Computed values

Task: estimate the ωB97M-V/SMD//B3LYP-D4 result for the aqueous oxidation of the Si-Si bond of Si(OSiH3)(SiH3)2-SiH3 (a cluster model of silicon under its native oxide) by HO2⁻ (with 3 extra water molecules treated explicitly, 1 mol L⁻¹ etchant, oxidation via a multistep mechanism) (remark: this method missed its lab check; rough, as its top isn't a saddle).
Answer: ΔE‡_elec(gas) contribution to ΔG‡ (25 °C) -37.0 kJ/mol, continuum solvation contribution to the Gibbs energy of activation at 25 °C 9.5 kJ/mol, ΔZPE‡ at 25 °C 3.7 kJ/mol, ΔH_therm contribution to ΔG‡(25 °C) 5.2 kJ/mol and −TΔS‡ at 25 °C 40.8 kJ/mol

Q: What does PBEsol give for perovskite (SrTiO3)_8 containing 4 substitutional Ca at Sr positions (one quasi-random cell, (001) film clamped to the lattice of SrMoO3, space group Pm) (remark: not checked against measurements; for one orientation of the dopants)?
A: The average in-plane normal stress (positive in tension) is 3.7 GPa and the biaxial misfit strain (+ tensile, − compressive) is 2.28 %.

Q: What does HSE06 on r²SCAN geometries give for an In atom (bonded to 6 O; to 5 O without the defect; 2.65 Å from the defect) at interstitial H (charge +1; as a hydroxyl; nearest metals In at 2.5 Å, In at 2.7 Å, In at 2.8 Å, In at 2.8 Å and In at 2.9 Å) in amorphous oxide of In and Zn in the atomic ratio 5:1 (remark: such values missed their lab check, which had only other elements; a learned potential made the glass)?
A: The C_Q(¹¹⁵In) is -311 MHz.

Q: What does LAK on r²SCAN geometries give for an O atom (bonded to 1 In and 2 Ga; 3.88 Å from the defect) at interstitial H (charge -1; as a hydroxyl; nearest metals Ga at 2.5 Å, In at 2.6 Å, Ga at 2.7 Å, Ga at 3.0 Å and Ga at 3.1 Å) in amorphous oxide of In and Ga in the atomic ratio 1:5 (remark: such values missed their lab check; a learned potential made the glass; metals trap two of the electrons, and in HSE06 such forms are almost never as stable as charge +1)?
A: The ¹⁷O C_Q is 5.91 MHz.

Task: estimate the HSE06 on r²SCAN geometries result for interstitial Mo (Mo_{i}) diffusion in niobium mononitride (NbN) in #187 (remark: not checked against measurements; a hybrid on so coarse a k-mesh is unreliable in a metal).
Answer: migration barrier Em (∥ [001]) 1.86 eV

Q: What does RPBE on rescaled r²SCAN geometries give for a freestanding [001]-oriented nanowire, 0.64 nm in diameter, of dinickel silicide (Ni2Si) in #62 (Ni14Si7 per period, 21 atoms in total)?
A: The g(EF), electronic density of states per atom at the Fermi level is 0.551 states/(eV atom).

Task: estimate the ωB97M-V//ωB97X-D3(BJ) result for gaseous PMe⁺ (cation of: methylphosphorus).
Answer: ground-state multiplicity 2

Q: What does transition-state theory on r²SCAN+rVV10 (no better than guessing on published processes) give for the initial uptake of (benzene)(1,3-cyclohexadiene)ruthenium after the inhibitor (dimethylamino)trimethylsilane (100 Pa; a layer with a one-molecule gap in each cell wherever it stays) on adsorbate-free TiN(100) paired with non-crystalline SiO2 bearing 4.1 OH per square nanometre (precursor partial pressure 10 Pa) (remark: this method missed its lab check on sticking probabilities; first steps on ideal surfaces, not a film's selectivity; one patch of a glass that a learned potential made; the limits are for a further step that takes 1 s or no time; the slab has a lower form; this approach missed its lab check on selectivity; uptake on SiO2 is rough; uptake on TiN(100) may be too high)?
A: The lower limit of log10 of the uptake rate on TiN(100) over that on SiO2 at 150 °C is 14.1, the lower limit of log10 of the uptake rate on TiN(100) over that on SiO2 at 250 °C is 12.4, the upper bound on log10(r_TiN(100)/r_SiO2) at 150 °C is 19.7 and the upper bound on log10(r_TiN(100)/r_SiO2) at 250 °C is 19.6.

Task: estimate the PBEsol result for O diffusion in the fcc Al matrix, away from grain boundaries (remark: the same calculation in r2SCAN missed its lab check).
Answer: activation enthalpy of diffusion, including any defect formation enthalpy 1.04 eV

Task: estimate the r²SCAN on HSE06 geometries result for the complex formed by C incorporated on the O sublattice and Ga incorporated on the Si sublattice in α-quartz silicon dioxide in #154 (charge 0, spin 1/2, about C1 symmetry, nucleus: O with 1 C at 1.38 Å and 1 Si at 1.64 Å, 1.38 Å from the atom with the most spin).
Answer: e²qQ/h for ¹⁷O -9.80 MHz and spin density integrated over the atom's Voronoi cell 0.123 electrons

Q: What does binary-encounter-Bethe (BEB) theory on Hartree-Fock orbitals with an ωB97M-V threshold give for gaseous GeH2(OH)2 (name: dihydroxygermane) (remark: not checked against measurements)?
A: The electron-impact TICS at 12 eV is 0.0620 Å², the electron-impact TICS at 15 eV is 0.522 Å², the electron-impact TICS at 20 eV is 1.95 Å², the electron-impact TICS at 30 eV is 4.31 Å², the electron-impact TICS at 50 eV is 6.40 Å² and the electron-impact TICS at 70 eV is 7.02 Å².

Q: What does r²SCAN+rVV10 give for the etch step *MoF + *F → MoF2(g) (the Mo is an adatom, and takes F from the terrace) on F-covered Mo(110) (0.9 F atoms per nm² on the terrace) (lateral cell area of 1.12 nm²) (remark: not checked against measurements)?
A: The reaction energy with the products still adsorbed is 0.42 eV and the energy change to the adsorbed product in its lowest-energy binding mode found is -0.26 eV.